[DFT-HSE06] complex of one oxygen vacancy and 2 hydrogen atoms near the m-HfO2(001)/a-SiO2 interface, 5.9 Å from interface 1, on the monoclinic HfO2 side (remark: one site in one model; the passivant doesn't stay bonded at the defect; this method missed its lab check): isotropic Hf-177 hyperfine coupling of the atom with the most spin (charge state +3) = 152.5 MHz
[DFT-HSE06] oxygen vacancy with incorporated hydrogen near the interface between amorphous La2O3 and the amorphous HfO2 beneath it, 0.5 Å deep in a-HfO2, measured from interface 1 (remark: one site in one model; the passivant doesn't stay bonded at the defect; this method missed its lab check): isotropic Hf-177 hyperfine coupling of the atom with the most spin (charge state +2) = 248.7 MHz